| compound | symmetry | case | functional | remark | result |
|---|---|---|---|---|---|
| cubic RuSi | No. 221 | Cr impurity, rich limits set by the pure elements or spontaneous vacancies, ignoring other compounds | optB86b-vdW on r2SCAN geometries | the same calculation in r2SCAN missed its lab check; may not be converged with the cell's size; this route is in doubt | equilibrium activation energy of diffusion by Ru vacancies, from its most stable site (Ru-rich) 4.87 eV; equilibrium activation energy of diffusion by Ru vacancies, from its most stable site (Si-rich) 4.26 eV |
| tetragonal Ru2Al3 | No. 139 | La impurity, rich limits set by the pure elements or spontaneous vacancies, ignoring other compounds | optB86b-vdW on r2SCAN geometries | the same calculation in r2SCAN missed its lab check | equilibrium activation energy of diffusion by Ru vacancies, from its most stable site (Ru-rich) 6.91 eV; equilibrium activation energy of diffusion by Al vacancies, from its most stable site (Ru-rich) 2.82 eV; equilibrium activation energy of diffusion by Ru vacancies, from its most stable site (Al-rich) 2.92 eV; equilibrium activation energy of diffusion by Al vacancies, from its most stable site (Al-rich) 4.41 eV |